{"formula": "amorphous InGaZnO4 (cooled at 3 K/ps)", "case": "O atom (bonded to 1 In and 3 Zn; to 1 In and 2 Zn without the defect; 2.68 Å from the defect) at interstitial H (charge -1; as H on metal; nearest metals Ga at 1.6 Å, In at 2.1 Å, Zn at 2.6 Å, Zn at 3.2 Å and Zn at 3.3 Å)", "xc": "DFT-r2SCAN", "remark": "such values missed their lab check; a learned potential made the glass; usually not the lowest form at this charge; includes a lasting rearrangement of the glass", "C_Q(¹⁷O) [MHz]": 4.36, "EFG asymmetry parameter η": 0.84}
{"formula": "MoO2Cl2 adsorbed on Si(111), with one H on each top Si atom", "case": "coverage 0.87 per nm², intact", "xc": "RPA@PBEsol//r2SCAN+rVV10", "remark": "not checked against measurements; at best metastable, as a reacted form is lower in r2SCAN+rVV10", "adsorption energy E_ads (negative = exothermic) [eV]": -0.26}
{"formula": "wurtzite CdS", "sg": "P63mc", "case": "Ni on Cd's site", "xc": "DFT-HSE06", "remark": "this method missed its lab check", "only thermodynamically stable charge state [e]": 0.00}
{"formula": "dissociation of adsorbed AlF into adsorbed Al and adsorbed F on Al/Co-terminated CoAl(110)", "xc": "optB88-vdW//rev-vdW-DF2", "remark": "this method puts whole depositions too far uphill", "reaction energy relative to isolated adsorbed species, without coadsorbate interactions [eV]": 1.34}
{"formula": "amorphous In2O3 (a-In2O3)", "case": "O atom (bonded to 3 In; 3.95 Å from the defect) at an O vacancy (charge +2; the missing O was bonded to 3 In; nearest metals In at 2.1 Å, In at 2.1 Å, In at 2.3 Å, In at 3.5 Å and In at 3.6 Å)", "xc": "HSE06 on r2SCAN geometries", "remark": "such values missed their lab check; a learned potential made the glass; includes a lasting rearrangement of the glass", "C_Q(¹⁷O) [MHz]": 5.52}
{"formula": "amorphous HfO2 with 6.7 F/nm²", "case": "reaction Hf* + 4 F* + 3 Al(CH3)3(g) → Hf vacancy + HfF(CH3)3(g) + 3 AlF(CH3)2(g) at a top Hf atom (originally bonded to 5 F and 1 O), 1.19 nm² cell", "xc": "ωB97M-V//r2SCAN+rVV10", "remark": "r2SCAN+rVV10 missed its lab check on which materials etch; one patch of a glass that a learned potential made; the surface is metastable, as it has a lower form", "overall ΔE per removed atom [eV]": 5.17}
{"formula": "pristine NiSi(010) in the Pnma setting with b as the smallest lattice parameter", "case": "Cl atom (bonded to Mo, and to 2 Ni of the surface) of intact adsorbed MoCl5, coverage 0.89 per nm²", "xc": "PBEsol ΔSCF on r2SCAN+rVV10 geometries", "remark": "not checked against measurements; the thin slab distorts; the surface is metastable, as it has a lower form; partly dissociated, with a bond stretched by over 18%; at best metastable, as a reacted form is lower", "ΔBE(Cl 2p3/2) vs. Cl bonded to H in HCl(g) (adsorbate-free surface work function Φ added) [eV]": -4.35}
{"formula": "SiO2/4H-SiC (polar faces)", "case": "Si atom (bonded to 4 C at 1.84 to 1.99 Å; 0.8 Å into the 4H-SiC from the interface at the Si face (0001) of 4H-SiC) in a stack", "xc": "r2SCAN ΔSCF on HSE06 geometries", "remark": "atoms' shifts narrowly missed their lab check; one small model of the interface; the frozen core made Si's shifts 12% too large in test molecules", "ΔBE(Si 2p) vs. the 4H-SiC interior mean [eV]": -0.01}
{"formula": "the reaction CCC* → C2* + C* on Ir(111)", "xc": "rev-vdW-DF2", "remark": "not checked against measurements", "reaction energy relative to isolated adsorbed species, without coadsorbate interactions [eV]": -0.43}
{"formula": "reaction between adsorbed acetylacetonate and adsorbed atomic oxygen forming CH3C(O)CHC(CH2)O* and OH* on Cu(111)", "case": "acac: acetylacetonate", "xc": "harmonic transition-state theory on RPBE//rev-vdW-DF2", "remark": "a lower minimum lies just before the saddle", "log10 of the forward rate coefficient in s⁻¹ per surface site at 200 °C, for unit coverages of the reactants": 5.3, "log10 of the forward rate coefficient in s⁻¹ per surface site at 300 °C, for unit coverages of the reactants": 6.4, "log10 of the forward rate coefficient in s⁻¹ per surface site at 400 °C, for unit coverages of the reactants": 7.1}
{"formula": "gaseous CrI3", "case": "name: chromium triiodide", "xc": "PBE0-D3(BJ)//ωB97X-D3(BJ)", "remark": "not checked against measurements; probably a little low, as the bonds to iodine come out too short", "VEA [eV]": 3.44, "E(neutral) − E(anion) at the anion's equilibrium geometry [eV]": 4.10}
{"formula": "monoclinic ZrO2", "sg": "P21/c", "case": "Os at the Zr position, net spin 0 μB at charge -2 and 1 μB at charge -3, in a metastable form at charge -2", "xc": "DFT-HSE06", "remark": "a lower electronic state was found; one charge is never the lowest (negative U); such values missed their lab check", "relaxation energy in charge state -2, from the equilibrium geometry of charge state -3 [eV]": 0.86, "electron–phonon coupling strength (Huang–Rhys factor) in charge state -2, from the geometry of charge state -3": 24, "1D effective phonon energy ħΩ, charge -2, -2/-3 CCD [meV]": 28, "relaxation energy in charge state -3, from the equilibrium geometry of charge state -2 [eV]": 0.96, "electron–phonon coupling strength (Huang–Rhys factor) in charge state -3, from the geometry of charge state -2": 23, "1D effective phonon energy ħΩ, charge -3, -2/-3 CCD [meV]": 34}